Simulation summary

MACE-MPA-0 (machine-learned potential) gives NbTa2K3O9 in P-3m1 a bulk modulus B0 of 170 GPa. PBEsol predicts that Cs2RbKH4 in Cmmm (remark: doubtful) has a conduction-band effective mass of 0.49 m₀. PBEsol gives In2CuAgNi2 in P3m1 a volume of 14.8 A^3/atom. PBE0 gives CuBSSe in I212121 a computed Eg (direct) of 3.281 eV. LDA gives Al3AsSb2 in P63mc (remark: doubtful: the gap is so narrow that the bands may be inverted) a conduction-band effective mass of 0.09 m₀. rVV10 predicts that ZnSb2S in R3m (remark: doubtful: it relaxed to a cell whose proportions differ from the given one's by over 8%) has a highest Gamma-point phonon wavenumber of the calculated cell of 302.9 cm-1. rMS-RPBEl predicts that NbYP2 in R-3m has a density of states within about 0.2 eV of the Fermi energy of 0.369 states/eV per atom and a ⟨vF⟩ of 4.468 10⁵ m/s. r2SCAN gives CdHg2SeTe2 in P3m1 a cell length a of 4.558 angstrom, a cell length c of 11.14 angstrom, a crystal density of 7.023 g/cc and a mean nearest-neighbour distance of 2.756 angstrom. PBEsol predicts that Sn3Ag in R-3m has a density of states within about 0.2 eV of the Fermi energy of 0.501 states/eV per atom, a ⟨vF⟩ of 10.31 10⁵ m/s, a C11 of 84.69 GPa, a C12 of 43.50 GPa, a C13 of 56.33 GPa and a C33 of 64.84 GPa. PET-OMat-S (machine-learned potential) gives CuAg2Mo2 in I4mm (P = 12 GPa) a lowest zone-centre optic mode frequency (negative when imaginary) of 87.15 cm-1. PBEsol gives GaCd2LiTe4 in I-42m a bulk modulus B0 of 34 GPa. HSE06 predicts that ordered Sn0.5Ge0.2Si0.3 in Imm2 (-2.4% biaxial strain in (100), no Poisson relaxation) has a density of states within about 0.2 eV of the Fermi energy of 0.039 states/eV per atom, an energy relative to the unstrained structure of 15.70 meV atom⁻¹ and a mean biaxial stress (tension positive) of -3.947 GPa.